Calculated properties

hexagonal Hf3Ti (P63/mmc); r²SCAN; crystallographic density Dx 11.51 g cm⁻³; energy above the lowest-energy combination of other phases 32 meV/atom; cohesive energy per atom 5.96 eV atom⁻¹; total density of states (TDOS) at EF 0.70 per eV per atom
(11-22) hexagonal Tm3CuGeS7 surface (P63); r²SCAN (remark: may be polar); surface energy σ 0.8 J/m^2
cubic Ba4Al6O13 (I-43m), ion: O, by: vacancy, directions: 1; r2SCAN (on a learned potential's structures, which DFT didn't relax again where its forces were small, with any size correction from that potential's own relaxations); O vacancy migration barrier along the lowest-energy path 3.82 eV
trigonal PbThI6 (P-31c); r²SCAN; K0 6 GPa
orthorhombic RbAgZrSeS2 (Cmcm); r2SCAN+rVV10; magnetic moment per atom 0.0 μB/atom
cubic KTaO3; the study of doping limits (r2SCAN, against HSE06's band edges); p-type pinning energy relative to the VBM 0.91 eV; n-type dopability limit below the conduction-band minimum (CBM) -1.26 eV
YCu (Cmcm); r²SCAN; rigidity modulus 16 GPa; elastic modulus (E) 46 GPa
(331) cubic Ni17B8 surface (Fm-3m), spin-paired calculation; r²SCAN; work function Φ 4.8 eV
orthorhombic PaPt2In (Amm2); r²SCAN; crystallographic density Dx 14.82 g cm⁻³; energy above the lowest-energy combination of other phases 73 meV/atom; cohesive energy per atom 5.90 eV atom⁻¹; total density of states (TDOS) at EF 0.89 per eV per atom
LuIr4B4 (P2/c); r²SCAN; formation energy per atom -0.6 eV atom⁻¹
Zr2InC (R-3m); r²SCAN; crystallographic density Dx 6.99 g cm⁻³; energy above the lowest-energy combination of other phases 21 meV/atom; cohesive energy per atom 6.15 eV atom⁻¹; total density of states (TDOS) at EF 0.27 per eV per atom [measured: Zr2InC (P63/mmc): density = 7.1 g/cm³]
tetragonal CsCu5AuP2 (P4/nmm); r²SCAN; cell volume per atom 19 Å^3/atom
rhombohedral Si3N4 (R3); r²SCAN; K0 175 GPa [measured: Si3N4 (β, P63/m): bulk modulus = 220 GPa (ceramic, isotropic polycrystal)]
hexagonal antiperovskite Ba3SbN (P63/mmc), (10-10) surface; r2SCAN+rVV10; surface energy σ 0.6 J/m^2
rocksaline MgMoN2, hydrogen interstitial (H_i); r²SCAN (remark: may include the filling of a band); binding energy (BE) of one additional H atom -2.87 eV
tetragonal Y2(AsO4)(PO4) (I-4m2); r²SCAN; formation energy per atom -3.0 eV atom⁻¹
(01-13) trigonal Sc5Ta3B4C6 surface (P3m1); r²SCAN; surface energy σ 2.6 J/m^2
monoclinic IrSiS (P21/c); HSE06; calculated lowest direct bandgap 1.55 eV; calculated band gap including spin-orbit coupling 0.46 eV
trigonal Th2O2S (P-3m1); r²SCAN; crystallographic density Dx 9.65 g cm⁻³; energy above the lowest-energy combination of other phases 17 meV/atom; cohesive energy per atom 7.42 eV atom⁻¹; total density of states (TDOS) at EF 0.28 per eV per atom
triclinic Y8PdIn7O24 (P-1); r2SCANh; calculated band-gap energy 2.2 eV
trigonal EuCu18In9Ga7HfO36 (P3m1); r²SCAN; crystallographic density Dx 6.46 g cm⁻³; energy above the lowest-energy combination of other phases 84 meV/atom; cohesive energy per atom 4.55 eV atom⁻¹; total density of states (TDOS) at EF 0.10 per eV per atom
HfGe2 (Cmcm), (021) surface; r²SCAN; r2SCAN molecular adsorption energy of H2 -0.09 eV
cubic Zr2RuSb2 (Pn-3m); r²SCAN; magnetic moment per atom 0.0 μB/atom
trigonal Dy3CdO2(BH4)2Br4F (P3), U: 5, valence: 3; r2SCAN+U, with Dy³⁺ and U = 5 eV; position of the highest occupied 4f level (r2SCAN+U) -2.2 eV; lowest empty 4f level in r2SCAN+U 3.2 eV